Simulation summary

crystal  space group  system  method  result
HfTi2N3  Immm  +2.4% uniaxial strain along [100], other dimensions held  PBE  average nearest-neighbor distance 2.168 Å; shortest Ti–neighbor distance in the first coordination shell 2.162 Å; largest Ti–ligand distance in the first coordination shell 2.242 Å
WHf₂SiO₈  #143  using the WGe₂SiO₈ cell parameters  rev-vdW-DF2  average nearest-neighbor distance 1.794 Å; average first-shell bond length around the Hf site 1.942 Å